We ran HSE06 on the (Fe$_\text{Ga}$–Zn$_\text{Ga}$) defect complex in monoclinic Ga$_{2}$O$_{3}$ (charge +2, spin 3, on the Ga site with 4 O at a mean 1.84 Å and the Ga site with 6 O at a mean 2.00 Å, about C1 symmetry, nucleus: Ga with 4 O at 1.82 to 1.87 Å, 6.59 Å from the atom with the most spin) (remark: the ground state is unsure) and found that its C$_{Q}$(⁶⁹Ga) is -24.2 MHz, its asymmetry parameter η is 0.32, its net spin within the atom's Voronoi cell is -0.006 electrons, its s contribution to the site's PAW-sphere spin magnetisation is -0.004 electrons, its N$_{p}$↑ − N$_{p}$↓ in the atom's PAW sphere is -0.006 electrons and its d contribution to the site's PAW-sphere spin magnetisation is 0.003 electrons.
We ran PBEsol ΔSCF on HSE06 geometries on a Zn atom (bonded to 4 O at 1.93 to 2.15 Å; 3.7 Å from the defect's centre; 1.1 Å into the amorphous InGaZnO4 from the interface) at an O vacancy with added H (charge +3; 2.4 Å into the amorphous InGaZnO4 from the interface) in a stack of atomistic model 2 of the all-amorphous SiO$_{2}$-on-InGaZnO$_{4}$ stack (remark: atoms' shifts narrowly missed their lab check; one small model of the interface; includes a wider rearrangement of the stack; an unsure alignment; atoms move off their sites; the passivant doesn't stay bonded at the defect) and found that its defect-induced shift in the Zn 2p binding energy of the same atom is 0.08 eV, its Zn 2p core-level shift in the initial-state approximation, with respect to the same atom in the absence of the defect is 0.01 eV and its contribution of final-state screening to the zinc 2p XPS shift compared with the same atom without the defect is 0.07 eV.